Simulation summary

When interstitial O in amorphous InGaZnO4 (at a site where it rests at charge 0 as a peroxide ion, with O bonded to Ga at 2.00 Å, Zn at 2.28 Å, and O bonded to Ga at 1.93 Å, Zn at 2.14 Å, In at 2.43 Å) is calculated with HISS (remark: a learned potential made the glass; not checked against measurements, and a related check on crystals missed; a single hole may be bound too weakly; one site in one model; includes a lasting rearrangement of the glass; a lower form of another sort isn't counted), the trap depth E_c − E_t (2-/-) is 1.95 eV and the trap level E_t − E_v (2-/-) is 1.30 eV.